| Formula | Symmetry | Case | Functional | Remark | Result |
|---|---|---|---|---|---|
| clean Si(001)-(2×1) under −3.0% biaxial strain | - | reaction Bi (adatom) + Si (top layer) → Bi (top layer) + Si (adatom) (incorporation of an adatom), 2.22 nm² cell | r²SCAN+rVV10 | - | mean adatom–host bond distance for bismuth 2.67 Å; average distance from the top-layer Bi atom to its bonded host neighbors 2.69 Å |
| reactant complex (RC) of the oxidative addition RhCl3(g) + PH3(g) → RhH(PH2)Cl3(g) | - | S = 0 | ωB97X-D3(BJ) | - | Hirshfeld fragment charge (first reactant) -0.39 e |
| Cu(cyclo[CCHCHCHCH])(P(CH3)3) adsorbed on Al/Cu-terminated θ-CuAl2(101) | - | - | r²SCAN+rVV10//rev-vdW-DF2 | the same calculation in rev-vdW-DF2 missed its lab check | formation energy ΔE$_{f}$ with respect to solid copper and gaseous CH$_{4}$, PH$_{3}$ and H$_{2}$ 6.79 eV |
| non-crystalline In-Ga oxide of metal composition In:Ga = 2:1 | - | O atom (bonded to 2 In and 2 Ga; to 2 In and 1 Ga without the defect; 2.53 Å from the defect) at an O vacancy holding two H (charge 0; as two H on metals; the missing O was bonded to 2 In and 2 Ga; nearest metals In at 1.9 Å, Ga at 2.1 Å, In at 2.1 Å, Ga at 2.9 Å and Ga at 3.4 Å) | HSE06 on r²SCAN geometries | such values missed their lab check; a learned potential made the glass; includes a lasting rearrangement of the glass | ¹⁷O quadrupole coupling constant (C_Q) 4.28 MHz |
| rhodium aluminide | Pm$\bar{3}$m | Ta$_\text{Rh}$ | optB86b-vdW on r²SCAN geometries | - | magnetic moment on the Ta atom 0 μB |
| fluorinated ($\bar{1}$11)-oriented slab of monoclinic ZrO$_{2}$ with 18.0 × 10¹⁴ fluorine atoms per cm² | - | reaction ZrH* + 3 F* → Zr vacancy + ZrHF3(g) at a top Zr atom (originally bonded to 6 F; already out on the surface, 6.4 Å from its lattice site), in a rebuilt form of the surface, 1.33 nm² cell | HSE06-D3(BJ)//r²SCAN+rVV10 | not checked against measurements; includes a rearrangement of the surface; the surface has many rebuilt forms, and lower ones may exist; the surface is metastable, as it has a lower form | E$_{des}$ of the etch product 2.47 eV |
| wurtzite-structure GaN containing 25 at.% calcium and 25 at.% germanium relative to total cations | - | stress-free, one quasi-random Ga24Ca12Ge12N48 cell, uniform polarization reversal through the layered hexagonal structure | r²SCAN+rVV10 | this method missed its lab check; real films switch at far lower fields | E$_{c}$,int from the path's maximum slope, forward direction 35.8 MV/cm; intrinsic switching field from the maximum slope of the energy path, backward 36.8 MV/cm |
| macedonite (lead(II) titanate) | - | Mn$_\text{i}$, with the pure elements as reservoirs | r²SCAN with HSE06 band edges | a lower state may be missing; not checked against measurements | defect formation energy at mid-gap -0.44 eV; favored charge state for the Fermi level at the gap center 3 e |
| W(CH$_{3}$)(CH)* dissociation into W(CH$_{3}$)* and CH* on W(110) | - | - | harmonic transition-state theory on rev-vdW-DF2 | this method missed its lab check on barriers | log10 of the forward rate coefficient in s⁻¹ at 200 °C 4.5; log10 of the forward rate coefficient in s⁻¹ at 300 °C 6.3; log10 of the forward rate coefficient in s⁻¹ at 400 °C 7.5; log₁₀(k_−1/s⁻¹), reverse step, per site with θ = 1 for each reacting adsorbate, T = 300 °C 6.1 |
| bare tetragonal SrTiO$_{3}$(001), TiO$_{2}$-ended, after 2.5 O per nm² were each replaced by 2 Br | - | reaction O(surface) + Br2(g) → 2 Br(surface) + 1/2 O2(g), 1.21 nm² cell | r²SCAN+rVV10 | not checked against measurements; a rebuilt layer, which a real surface needn't reach | average ΔE of reaction over the coverage range from zero to the present coverage -0.58 eV |
| bare β-Ga2O3(010) | - | Cl atom (bonded to 2 Ga of the surface) of reacted HfCl4 (split into Cl3Hf (on Ga and O) and Cl (on Ga)), coverage 0.73 per nm² | PBEsol ΔSCF on r²SCAN+rVV10 geometries | not checked against measurements; the surface is metastable, as it has a lower form; other products may be lower | Cl 2p3/2 binding energy minus that of Cl bonded to Hf in gaseous HfCl$_{4}$ -0.52 eV |
| Al-doped wurtzite ZnO with Al on 8.33% of cation sites and charge-compensating vacancies on 4.17% of cation sites | - | stress-free, one quasi-random Zn42Al4O48 cell, uniform polarization reversal through the layered hexagonal structure | r²SCAN+rVV10 | - | half the switched polarization along c 85.1 μC/cm2; mean anion–cation relative displacement 1.226 Å; average effective charge carried by an anion during switching -2.00 e |
| Al$_{3}$Ir | P6$_{3}$/mmc | free-standing 0.46 nm diameter [10-10] nanowire, 8 atoms per repeat, as Al6Ir2 | DFT-r2SCAN | - | broken-bond fraction of the ideal bulk-truncated structure (bulk bonds ≤ 3.06 Å) 48 %; fraction of undercoordinated atoms in the ideal bulk-cut structure 100 % |
| gaseous SnCl2(NMe3) | - | name: dichloro(trimethylamine)tin | binary-encounter-Bethe (BEB) theory on G0W0 levels//ωB97X-D3(BJ) | not checked against measurements | electron-impact ionisation rate coefficient for Maxwellian electrons at kT = 2 eV 7.5e-16 m³/s; electron-impact ionisation rate coefficient for Maxwellian electrons at kT = 3 eV 5.7e-15 m³/s; electron-impact ionisation rate coefficient for Maxwellian electrons at kT = 5 eV 3.5e-14 m³/s; electron-impact ionisation rate coefficient for Maxwellian electrons at kT = 10 eV 1.7e-13 m³/s |
| the reaction Ta(NH3)Br5* → TaBr5* + NH3* on N-terminated ε-TaN(10-11) | - | - | r²SCAN+rVV10//rev-vdW-DF2 | the same calculation in rev-vdW-DF2 missed its lab check; the path may rise further; only an estimate, as no saddle converged; a reactant or product has no intact minimum; further bonds break past the saddle | reaction barrier measured from the adsorbed reactant 0.12 eV |
| EtSH adsorbed on GaN(0001), with H on three in four of the top Ga atoms | - | coverage 0.95 per nm², intact | r²SCAN+rVV10 | the slab has an unscreened polarization field | total Bader charge summed over the adsorbate atoms, net of nuclear charge 0.15 e; ΔE$_{vac}$ on adsorption -1.14 eV |
| amorphous Si2N2O | - | reaction Si-O + CH3OH → Si-OCH3 + H-O of one molecule with one Si-O bond, at one 1.61 Å bond picked as typical, with the attacked Si bonded to 3 O and 1 N, and the leaving O to 2 Si at an angle of 114° to the bond | PBE0-D3(BJ) on r²SCAN+rVV10 geometries | not checked against measurements; a learned potential made the glass | pre-reaction complex (PRC) formation energy from the free gas molecule and the empty glass host 1.29 eV |
| amorphous Si$_{3}$N$_{4}$ slab bearing 4.3 NH$_{2}$ and 4.3 NH per square nanometer of surface | - | etch step (*N)Si(OH)3 + H2O(g) → *NH + Si(OH)4(g) (H2O breaking the last Si-N back bond, with a neighbouring group of the surface as the proton's relay; once the site has reacted with 2 H2O), at the Si that starts bonded to O at 1.62, O at 1.64, O at 1.64 and N at 1.75 Å, whose 1.75 Å bond breaks, 1.16 nm² cell | transition-state theory on r²SCAN+rVV10 | this method missed its lab check on barriers; its edge-sharing tetrahedra may be unusually reactive; one patch of a glass that a learned potential made; one site of one small amorphous model; the surface is metastable, as it has a lower form | log10 reaction rate (s⁻¹ per free site, from gas, 1 Torr, 25 °C) -9.3; log10 reaction rate (s⁻¹ per free site, from gas, 1 Torr, 250 °C) -3.9; log10 reaction rate (s⁻¹ per free site, from gas, 1 Torr, 600 °C) -0.9; log10(k/s⁻¹) for barrier crossing from the adsorbed state at 25 °C -7.9; log10(k/s⁻¹) for barrier crossing from the adsorbed state at 250 °C 1.2; log10(k/s⁻¹) for barrier crossing from the adsorbed state at 600 °C 6.1 |
| the transition state of the gas-phase protolysis TiClI3 + HCl → TiCl2I2 + HI | - | singlet path | ωB97X-D3(BJ) | - | magnitude of the imaginary wavenumber 588 1/cm; Hirshfeld fragment charge (first reactant) -0.01 e |
| monoclinic hafnium(IV) oxide | - | V$_\text{O}$-Zr$_\text{Hf}$, charge -1, spin 1/2, on the O site with 4 Hf at a mean 2.20 Å, about C1 symmetry | DFT-HSE06 | - | total hafnium spin population 0.31 electrons; total oxygen spin population 0.27 electrons; total zirconium spin population 0.42 electrons |
| cubic yttrium sesquioxide | - | Ge$_\text{Y}$, charge 0, spin 1/2, on the Y site with 6 O at a mean 2.28 Å, about C3 symmetry, nucleus: O with 3 Y at 2.17 to 2.23 Å, 2.62 Å from the atom with the most spin, mean of 3 alike | PBEsol on HSE06 geometries | this charge is never the stable one | isotropic part of the ¹⁷O hyperfine tensor -32.2 MHz; anisotropic ¹⁷O hyperfine coupling constant b (A∥ = a + 2b) -8.23 MHz; ¹⁷O NQCC -1.99 MHz; atomic spin population (Voronoi partitioning) 0.068 electrons |
| amorphous In-Ga-Zn oxide (In:Ga:Zn = 2:1:1) | - | In atom (bonded to 5 O; to 4 O without the defect; 3.86 Å from the defect) at an O vacancy holding one H (charge +1; as H on metal; the missing O was bonded to 3 In; nearest metals In at 1.9 Å, In at 2.1 Å, In at 2.3 Å, In at 3.1 Å and Ga at 3.3 Å) | LAK on r²SCAN geometries | such values missed their lab check, which had only other elements; a learned potential made the glass | ¹¹⁵In quadrupole coupling C_Q (eQV_zz/h) 138 MHz |
| perovskite BaTiO3 with 4 Sr for Ba and 4 Zr for Ti in 8 formula units | - | one quasi-random cell, stress-free, space group P1, pseudocubic axes a ≤ b ≤ c, single domain at 0 K and fixed strain | r²SCAN+rVV10 with PBEsol's Born charges and ε∞ | this method missed its lab check; the cell is polar, so this may be a frozen ferroelectric's response | dielectric constant along a between fields of ±1 MV/cm 63.4; ΔP$_{a}$ at E = 1 MV/cm (stiffer polarity) 5.07 μC/cm2; a-axis stored energy density U at 1 MV/cm for the stiffer polarity 2.45 J/cm³; induced polarization along the a axis at 1 MV/cm for the softer field polarity 5.98 μC/cm2; W$_{st}$ (1 MV/cm, E ∥ a, softer sense) 3.07 J/cm³ |
| 3C-carborundum | - | Ag$_\text{Si}$, net spin 3 μB at charge 0 and 2 μB at charge -1 | DFT-r2SCAN | the spin is unsure | configuration coordinate displacement ΔQ for the 0/-1 transition 0.68 amu^½ Å; peak atomic displacement for the 0/-1 charge-state pair 0.04 Å |
| α-SiO$_{2}$ (cristobalite) (101) functionalized with 4.9 NH$_{2}$ groups per nm² | - | etch step (*O)3SiF + H2O(g) → (*O)2SiF(OH) + *OH (H2O breaking the Si-O back bond), 1.63 nm² cell | RPBE//r²SCAN+rVV10 | not checked against measurements; the surface is metastable, as it has a lower form | E$_{ads}$ of the reactant (negative if bound) -0.22 eV; relative energy of the product (separated reactants = 0) 0.26 eV |
| amorphous In-Ga oxide (In:Ga = 1:2) | - | Ga atom (bonded to 4 O; 3.10 Å from the defect) at interstitial H (charge -1; as a hydroxyl; nearest metals Ga at 2.4 Å, Ga at 2.6 Å, In at 2.6 Å, Ga at 2.7 Å and In at 3.0 Å) | DFT-r2SCAN | such values missed their lab check; a learned potential made the glass; metals trap two of the electrons, and in HSE06 such forms are almost never as stable as charge +1 | ⁷¹Ga quadrupolar coupling constant C_Q 15.5 MHz; asymmetry parameter of the nuclear quadrupole interaction 0.55 |
| SiH(CH$_{3}$)$_{3}$* → Si(CH$_{3}$)$_{3}$* + H* on Mo(110) already carrying 10.7 × 10¹⁴ F adatoms/cm² | - | 1.12 nm² cell | r²SCAN+rVV10//rev-vdW-DF2 | the same calculation in rev-vdW-DF2 missed its lab check on clean surfaces' barriers; the layer has a lower arrangement that the search missed; the layer rearranges into a higher form than its reference, and a lower one may exist; the clean surface's value is doubtful; it binds differently on the clean surface | transition-state destabilisation relative to the clean surface, both energies referenced to the gas (positive = less stable) -0.52 eV |
| splitting of the silicon model compound SiF$_{3}$-Si(OH)$_{3}$ at the Si-Si bond by the OH⁻ anion in water | - | 3 further explicit waters, etchant at 1 mol/L, an alternative to the lowest path found, associative path | LC-ωPBE-D3(BJ)/SMD//B3LYP-D4 | this method missed its lab check; the vibrations don't confirm a saddle | Gibbs energy of activation at 25 °C taken as the largest increase from the reactants or any preceding minimum 118.9 kJ mol⁻¹ |
| an N dangling bond (backed by two Si) near the interface of Si3N4 on the polar faces of Al0.25Ga0.75N | - | 5.3 Å into the amorphous Si3N4 from interface 1, the metal face, (0001), of Al0.25Ga0.75N against Si3N4 | DFT-r2SCAN | one site in one model; shallow levels aren't counted | stable defect charge at E$_{F}$ − E$_{V}$ = 0, with E$_{V}$ that of Al$_{0.25}$Ga$_{0.75}$N 1 e; lowest-energy charge state with the Fermi level at the Al$_{0.25}$Ga$_{0.75}$N CBM -1 e |
| zinc-blende GaP | F-43m | Si on Ga's site next to Te on P's site, charge 0, atom: Si with 3 P at 2.29 Å and 3 Ga at 2.91 to 2.92 Å, part of the defect | DFT-r2SCAN | - | Si Bader charge q (ground state) 1.12 e |
| short-circuited TaC(111)/Ga$_{0.67}$Sc$_{0.33}$N(0001)/TaC(111) capacitor with a wurtzite film and Ta-terminated electrodes | - | 8 cation planes thick, ordered alloy with zigzag chains of the rarer cation, rock-salt TaC strained to fit the film, abrupt single-domain model | r²SCAN+rVV10 | not checked against measurements | minimum principal strain of the electrode matched to the film (tensile positive) 4.9 %; major principal strain imposed on the electrode to fit the film (positive in tension) 5.0 % |
| gaseous Cr(C2Me2)(CO)4⁺ | - | doublet, cation of: (2-butyne)tetracarbonylchromium | ωB97X-D3(BJ) | - | ZPE correction 3.293 eV |